Calculated properties

When a surface Zn atom (bonded to 3 O, and to F of the adsorbate; level with the adsorbate-free surface's top heavy atom) beside intact adsorbed MoF6 on bare (101̄0) facet of hexagonal wurtzite ZnO (adsorbed at an areal density of 0.75/nm²) is calculated with r2SCAN ΔSCF on r2SCAN+rVV10 geometries (remark: its lab check passed, but had no case like this; at best metastable, as a reacted form is lower; a bond of the surface opens), the core-level Zn 2p3/2 binding-energy shift (relative to the substrate's own line) is 0.76 eV, the initial-state part of the Zn 2p3/2 shift (relative to the substrate's own line) is 0.47 eV and the final-state (screening) part of the Zn 2p3/2 shift (relative to the substrate's own line) is 0.29 eV.